Task: estimate the rev-vdW-DF2 result for Ba2SrCa7Mg2 [I4mm, tetragonal] (remark: doubtful: it includes the strain energy of another functional's geometry).
Answer: formation energy 0.00 eV per atom

Task: estimate the MACE-MPA-0 (machine-learned potential) result for PbZn2SeTe2 [Cm].
Answer: formation energy -0.43 eV per atom

Q: What does r2SCAN give for SrPb5Se6 [C2/m, monoclinic]?
A: The formation energy is -0.96 eV per atom.

Task: estimate the r2SCAN result for Fe4As3PTe4 [P1, triclinic].
Answer: formation energy -0.14 eV per atom

Task: estimate the LDA result for Ba3Ta2O8 [R-3m] (remark: doubtful: it includes the strain energy of another functional's geometry).
Answer: formation energy -3.24 eV per atom

Q: What does MACE-MPA-0 (machine-learned potential) give for MoIrGe [Imma]?
A: The formation energy is -0.08 eV per atom.

Task: estimate the PBEsol+SOC result for Fr2RbBiH3F3 [Fmm2, orthorhombic] (remark: doubtful: it includes the strain energy of another functional's geometry).
Answer: formation energy -1.26 eV per atom

Q: What does PET-OMAD-S (machine-learned potential) give for Ca2PtH4 [I4/mmm, tetragonal]?
A: The formation energy is -0.66 eV per atom.

Task: estimate the PBEsol result for NbCu [P4/mmm, tetragonal].
Answer: formation energy 0.07 eV per atom

Task: estimate the r²SCAN+rVV10 result for NbCo2B2 [I4/mmm].
Answer: formation energy -0.51 eV per atom

Task: estimate the r2SCAN result for SrZrRhAl [F-43m, cubic].
Answer: formation energy -0.15 eV per atom

Q: What does PET-OMat-S (machine-learned potential) give for RuCo3Ni2 [P3m1]?
A: The formation energy is 0.09 eV per atom.